Calculated properties

Compound; System; Functional; Remark; Result
the gas-phase reaction GaMe2(tBu) → GaHMe2 + Me2C=CH2; -; PBE0-D3(BJ); the same calculation in ωB97M-V missed its lab check; "ΔH‡ (298 K), one step 141.9 kJ mol⁻¹; one-step entropy change on activation at 298 K and 1 bar -32 J/(mol K)"
aqueous cleavage of the Ge-Ge bond of Ge(GeH3)(OH)2-GeH3 (a cluster model of germanium) by water (helped by F⁻); 3 further explicit waters, etchant at 1 mol/L, direct path with no adduct; PBE0-D3(BJ)/SMD//B3LYP-D4; this method missed its lab check; "G_rel of the reactant complex (RC) at 25 °C, with the infinitely separated reactants set to zero 10.6 kJ mol⁻¹; Gibbs energy change ΔG at 25 °C on going from the separate reactants to the first transition state (in which Ge–O forms, Ge–Ge breaks and H is transferred) 112.6 kJ mol⁻¹; Gibbs energy of the first intermediate relative to the separated reactants (with the bond broken and a new group on the center, 25 °C) 102.8 kJ/mol; Gibbs free energy of the second intermediate (bond cleaved, new group on the central atom) relative to the separated reactants at 25 °C 111.1 kJ mol⁻¹; Gibbs energy ΔG of transition state 3 (hydrogen transfer step) with respect to infinitely separated reactants at 25 °C 108.3 kJ mol⁻¹; Gibbs free energy of the product complex relative to the separated reactants at 25 °C 11.3 kJ mol⁻¹"
gas-phase dissociative ionization e⁻ + Mg(OH)(OEt) → Mg(OH)⁺ + OEt + 2 e⁻; -; CCSD(T)//ωB97X-D3(BJ); "not checked against measurements; a structure keeps a stray imaginary mode"; thermodynamic energy threshold E_thr at 0 K 11.54 eV
indium gallium oxide (amorphous, 1 In per 5 Ga); O atom (neighbours Ga at 1.83 Å (which has 4 O), Ga at 1.85 Å (4 O), Ga at 1.98 Å (5 O)), defect-free, quenched sample 1; HSE06 ΔSCF on r2SCAN geometries; "not checked against measurements; a learned potential made the glass"; core-electron binding energy shift ΔCEBE of O 1s from the O mean in the defect-free film 0.80 eV
gaseous WCpH2⁺; triplet, cation of: (cyclopentadienyl)dihydridotungsten; ωB97M-V//ωB97X-D3(BJ); the singlet is spin-contaminated, so the true gap is probably about twice this; E(singlet) − E(triplet) 0.30 eV
the reaction (EtCp)* → cyclo[C(CHCH3)CHCHCHCH]* + H* on Ru(0001); -; harmonic transition-state theory on r2SCAN+rVV10//rev-vdW-DF2; the same calculation in rev-vdW-DF2 missed its lab check on barriers; "log10 of the forward rate coefficient in s⁻¹ at 200 °C 12.1; log10 of the forward rate coefficient in s⁻¹ at 300 °C 12.2; log10 of the forward rate coefficient in s⁻¹ at 400 °C 12.4; log10(k_rev/s⁻¹) at 300 °C, per site at unit coverages 5.8"
amorphous HfO₂ with 6.7 OH/nm²; "reaction C6H13S* → C6H12 + S* + H* at a full inhibitor layer of hexanethiol (bound by HexSH + OH* → C6H13S* + H2O; 4.2 per nm²), 1.19 nm² cell"; transition-state theory on ωB97M-V//r2SCAN+rVV10; "r2SCAN+rVV10 missed its lab check on layers' densities and losses; one patch of a glass that a learned potential made; the loss may only thin the layer; with estimated vibrations"; "log10 of the site-normalized net reaction rate in s⁻¹ at 150 °C, with competing channels neglected -15.4; log10 of the site-normalized net reaction rate in s⁻¹ at 250 °C, with competing channels neglected -9.9; log10 of the site-normalized net reaction rate in s⁻¹ at 350 °C, with competing channels neglected -6.3; log10 of the site-normalized net reaction rate in s⁻¹ at 450 °C, with competing channels neglected -3.6"
bare W(110); "tetrakis(dimethylamido)hafnium adsorbed on a full inhibitor layer of (dimethylamino)trimethylsilane (bound by SiMe3(NMe2) → SiC5H14N* + ½ H2; 2.0 per nm²), less one molecule per cell,, 1.48 nm² cell, gas at 10 Pa"; transition-state theory on optB88-vdW//r2SCAN+rVV10; "not checked against measurements; with estimated vibrations"; lg θeq for molecular adsorption at 250 °C, with no reactions considered -1.0
cleavage of the Si–Cl bond in SiH₃-Cl by aqueous HF; 3 further explicit waters, etchant at 1 mol/L, associative path; ωB97M-V/SMD//B3LYP-D4; this method missed its lab check; "ΔEel(separated reactants → reactant complex) -16.3 kJ mol⁻¹; TS1 electronic energy relative to infinitely separated reactants (Si-F bond forming, 2 H transfers) -14.7 kJ mol⁻¹; relative electronic energy of the adduct intermediate (separated reactants set to zero) -37.9 kJ mol⁻¹; ΔE_elec of the product complex vs. separated reactants -57.8 kJ mol⁻¹"
oxidative attack of Cl₂ on the Si–Si bond of Si(SiH₃)₂(OH)–SiH₃ (a cluster representing silicon) in water; 3 further explicit waters, etchant at 1 mol/L, one-step oxidation; ωB97M-V/C-PCM//B3LYP-D4; this method missed its lab check; "activation free energy at 25 °C (largest rise from the reactants or any earlier minimum) 77.3 kJ mol⁻¹; log10 of the pseudo-first-order Eyring rate constant per bond in s⁻¹ at 25 °C and 1 mol/L etchant -0.8"
polar o-phase (Pca21) ZrO₂ (011) film with 8 layers of metal ions and vacuum on both sides; polar axis c, 1×2 cell, with 3 × (OH⁻ added on the positive face and H⁺ added on the negative face) per 76 Å² cell; PBEsol on r2SCAN+rVV10 geometries; "not checked against measurements; it may have no barrier to the lower form; sensitive to the arrangement of H; only metastable"; E_vac at the face with positive polarisation charge referenced to E_vac at the face with negative polarisation charge -0.07 eV
amorphous Si₃N₄ with F and NH surface densities of 4.3 and 4.3 nm⁻², respectively; inhibitor layer of aniline (bound by aniline → C6H6N* + H*, opening a bond of the surface), 1.16 nm² cell; optB88-vdW//r2SCAN+rVV10; "r2SCAN+rVV10 missed its lab check on layers' densities and losses; one patch of a glass that a learned potential made; the slab has a lower form; this layer may not form"; saturation coverage, until sites run out or further molecules gain over 0.8 eV less than the first 3.4 molecules per nm²
wurtzite Ga₀.₇₅Sc₀.₂₅N with 4.17% Gd on the cation sublattice; stress-free, one quasi-random Ga34Sc12Gd2N48 cell; r2SCAN+rVV10; not checked against measurements; thickness-extensional coupling factor squared, k_t² 8.9 %
SiO₂(101) (α-cristobalite, single SiOH: 4.9 nm⁻²); "C atom (in C12H33N4Ti; bonded to 2 H, N and C; C-N 1.46 Å, C-C 1.53 Å; one of 3 alike) of reacted Ti(NEtMe)4 (turned into C12H33N4Ti (with H from the slab, on O)), coverage 0.61 per nm²"; HSE06 ΔSCF on r2SCAN+rVV10 geometries; "its lab check passed, but had no case like this; other products may be lower"; binding energy Eb of the carbon 1s level with respect to the vacuum level of the surface without adsorbates (calibrated to one measured line) 290.84 eV
gas-phase reaction Sn(OEt)4 + HF → SnF(OEt)3 + EtOH; -; ωB97M(2)//PBE0-D3(BJ); "not checked against measurements; the saddle lies below the separated products; the reactants first form a complex; the barrier from the reactants' complex may be much higher"; ΔH‡ (298 K), one step, relative to separated reactants -31.0 kJ mol⁻¹
In/F co-substituted rutile TiO₂ (1 Ti-site In and 1 O-site F per 8 f.u.); lowest arrangement found, stress-free, space group Cm, the ideal rutile cell's axes a ≤ b; PBEsol on r2SCAN+rVV10 geometries; not checked against measurements; "a-axis Born effective charge averaged over the O atoms -2.89 e; average Born effective charge of O along the b axis -2.89 e; mean Born effective charge Z*cc of O -3.34 e; a-axis Born effective charge averaged over the F atoms -1.66 e; average Born effective charge of F along the b axis -1.66 e; mean Born effective charge Z*cc of F -1.88 e"